First-principles data

DFT-PBE run on ZnSn₂O₅ (001) (space group Cmcm, no. 63), 5.2 Å film finished: mean nearest-neighbor separation = 1.983 Å, film thickness (nucleus to nucleus) = 3.898 Å, minimum distance between any two atoms = 1.917 Å
DFT-PBEsol run on ScAlO₃ (scandium orthoaluminate) (space group R3c, no. 161), (112̄0) face, 7.6 Å film finished: mean nearest-neighbor separation = 1.896 Å, film thickness (nucleus to nucleus) = 6.659 Å, minimum distance between any two atoms = 1.804 Å
DFT-PBEsol run on CoWP (001) (space group Pnma, no. 62), 10.0 Å film finished: mean nearest-neighbor separation = 2.242 Å, film thickness (nucleus to nucleus) = 8.753 Å, minimum distance between any two atoms = 2.149 Å
DFT-PBE run on MnTe₂ (manganese ditelluride) (space group Fd3̄m, no. 227), (001) face, 5.5 Å film finished: mean nearest-neighbor separation = 2.610 Å, film thickness (nucleus to nucleus) = 3.237 Å, minimum distance between any two atoms = 2.602 Å
DFT-PBEsol run on baddeleyite-type NbNO (space group P21/c), (001) surface, 5.1 Å film finished: mean nearest-neighbor separation = 1.907 Å, film thickness (nucleus to nucleus) = 4.574 Å, minimum distance between any two atoms = 1.882 Å
DFT-PBE run on ordered In₀.₅Al₀.₅N (112̄0) (space group P3m1, no. 156), 8.3 Å film finished: mean nearest-neighbor separation = 1.933 Å, film thickness (nucleus to nucleus) = 7.064 Å, minimum distance between any two atoms = 1.823 Å
PBE+D3(BJ) run on MoSeTe (space group P3̄m1, no. 164), two-dimensional structure, 4 layers finished: mean nearest-neighbor separation = 2.594 Å, vertical distance between the top and bottom atoms = 23.26 Å, average spacing between adjacent layers = 6.560 Å
r²SCAN+D3(BJ) run on rhombohedral dibismuth tritelluride (space group R3̄m, no. 166), two-dimensional structure, 1 layer finished: mean nearest-neighbor separation = 3.095 Å, vertical distance between the top and bottom atoms = 7.550 Å, lattice parameter along the a axis = 4.373 Å